Simulation summary

- clean GaAs(110) surface, surface As atom (bonded to 3 Ga, and to Al of the adsorbate; 0.2 Å below the adsorbate-free surface's top heavy atom) beside intact adsorbed AlEt3, adsorbed at a surface density of 0.74 × 10¹⁴ per cm²: r²SCAN on r²SCAN+rVV10 geometries (remark: partly dissociated, with a bond stretched by over 18%) Bader charge of As (ground state) -1.01 e, Bader charge of As (with the core hole, counting its charge) -0.96 e